rev-vdW-DF2 predicts that AgLiF₂ (I4₁/amd) (remark: doubtful: it includes the strain energy of another functional's geometry) has an energy of formation of -1.9 eV/atom.